First-principles data

HSE06-D3(BJ)//r2SCAN+rVV10 predicts that the reaction Ru(cymene)(chd·H)* + H2 → RuH(cymene)* + chd·H2 on Ru(cymene)(chd)-dosed a-Ta2O5, 4.7 OH/nm², i.e. O-H* + Ru(cymene)(chd) → O-Ru(cymene)(chd·H)* (1.27 nm² cell) (remark: not checked against measurements; one patch of a glass that a learned potential made; other bonds change too; the slab has a lower form) has a reaction energy to the adsorbed products, relative to the separated reactants of 0.24 eV, an E(separated products) − E(separated reactants) of 0.45 eV and a by-product desorption energy of 0.21 eV.

transition-state theory on r2SCAN+rVV10 predicts that the reaction [C4H9S]* + Mo(NtBu)2(NMe2)2 → NMe2* + [C4H9S]Mo(NtBu)2(NMe2) (Mo(NtBu)2(NMe2)2 = bis(tert-butylimido)bis(dimethylamido)molybdenum) at a full inhibitor layer of butanethiol (bound by BuSH → C4H9S* + ½ H2; 6.1 per nm²), less one molecule per cell, on bare W(110) (1.48 nm² cell, gas at 10 Pa) (remark: not checked against measurements; from a constrained structure, not a true saddle; the final products' energy is unknown; the reference layer relaxed to a lower form; with estimated vibrations) has a log10 of the net rate per site in s⁻¹ at 150 °C, for this reaction in the absence of competing ones of -88.6, a log10 of the net rate per site in s⁻¹ at 250 °C, for this reaction in the absence of competing ones of -72.9 and a log10 of the net rate per site in s⁻¹ at 350 °C, for this reaction in the absence of competing ones of -62.3.